Within DFT-PBEsol, the point defect Cd_{Sc} in N4Sc3Ti (space group Pm-3m) (8.33% Cd) is found to have an average DOS within approximately ±0.4 eV of the Fermi level of 0.166 states/eV per atom.
A neutral Ti interstitial in ScZrTi2P2 (space group I4mm) (30-atom cell) was studied in DFT (LDA), where its average DOS within approximately ±0.4 eV of the Fermi level equals 0.780 states/eV per atom.